DFT results

| formula | system | functional | remark | ¹¹⁵In C_Q [MHz] |
|---|---|---|---|---|
| low-density amorphous InGaZnO4 (5.53 g/cm³) | In atom (bonded to 5 O; to 6 O without the defect; 2.22 Å from the defect) at an O vacancy (charge +2; the missing O was bonded to 2 In and 1 Zn; nearest metals In at 2.2 Å, In at 2.4 Å, Zn at 2.6 Å, Zn at 3.7 Å and Zn at 3.7 Å) | LAK on r²SCAN geometries | such values missed their lab check, which had only other elements; a learned potential made the glass | -266 |